Cr3Tl2Te6 (C2/m) / r2SCAN+rVV10 / occupied Te 5s band center relative to the Fermi level -11.09 eV / electron occupation of the 5p subshell per tellurium atom 4.4 / occupied Te 5p band center relative to the Fermi level -2.60 eV
Ba2GeBiAs (P2_1/m) / r2SCAN+rVV10 / occupied As 4p band center relative to the Fermi level -2.02 eV
AgYbS2 (I4_1/amd) / r2SCAN / occupied S 3p band center relative to the Fermi level -2.83 eV
Sn4As3Se (Cmmm) / r2SCAN+rVV10 / occupied As 4p band center relative to the Fermi level -3.34 eV / electron occupation of the 4p subshell per selenium atom 4.4 / occupied Se 4p band center relative to the Fermi level -3.70 eV
Y2SnP (R-3m) / r2SCAN+rVV10 / occupied P 3p band center relative to the Fermi level -2.98 eV
rock salt tin monotelluride (Fm-3m) / r2SCAN+rVV10 / occupied Te 5p band center relative to the Fermi level -3.45 eV
PbAgBr4 (P2_1/c) / r2SCAN+rVV10 / occupied Br 4p band center relative to the Fermi level -2.04 eV
Y4SbTe7 (P-4m2) / r2SCAN+rVV10 / occupied Te 5s band center relative to the Fermi level -11.69 eV / electron occupation of the 5p subshell per tellurium atom 4.4 / occupied Te 5p band center relative to the Fermi level -3.34 eV